Simulation summary

HSE06-D3(BJ) gives the band of the Si-O stretch of OH bonded to Hf and Si (one mode per cell) at the reacting site before the step O-HfBr3* + NH3 → O-HfBr2(NH2)* + HBr (earlier: HfBr4 binds at O-H and loses Br as HBr) on hydroxylated α-cristobalite SiO2(101) (single silanols, 4.9 OH/nm²) (1.6 nm² cell) a mean length of the stretching bonds of 1.674 Å.